DFT results

Q: What does r2SCAN give for Pb4SnS3Se2 (space group No. 44) (remark: doubtful)?
A: The directionally averaged hole effective mass (harmonic mean) is 0.117 mₑ.

Task: estimate the PBEsol result for magnesium indium telluride (space group No. 111).
Answer: directionally averaged hole effective mass (harmonic mean) 0.279 mₑ, isotropic shear modulus μ (Hill approximation) 13.44 GPa, VRH Young's modulus 34.57 GPa, elastic stiffness coefficient c11 40.83 GPa and elastic stiffness coefficient c12 26.09 GPa

Q: What does r2SCAN give for NaHgSbTe4 (space group No. 82) (remark: doubtful)?
A: The directionally averaged hole effective mass (harmonic mean) is 0.960 mₑ.

Task: estimate the PBEsol result for Sr3Sc2O6 (space group No. 139).
Answer: directionally averaged hole effective mass (harmonic mean) 1.257 mₑ, isotropic shear modulus μ (Hill approximation) 52.70 GPa, VRH Young's modulus 136.6 GPa, elastic stiffness coefficient c11 172.2 GPa and elastic stiffness coefficient c12 110.5 GPa

Q: What does OFR2 give for Be2Cd2SeS3 (space group No. 6)?
A: The directionally averaged hole effective mass (harmonic mean) is 0.520 mₑ.

Task: estimate the r2SCAN+D3(BJ) result for SrHe2TiF6 (space group No. 225) (remark: doubtful).
Answer: directionally averaged hole effective mass (harmonic mean) 6.339 mₑ

Q: What does TASK give for Cs2TaNbO6 (space group R3m) (remark: doubtful)?
A: The directionally averaged hole effective mass (harmonic mean) is 2.566 mₑ.

Q: What does TPSS give for CsCuCdTe2 (space group No. 67)?
A: The directionally averaged hole effective mass (harmonic mean) is 0.765 mₑ.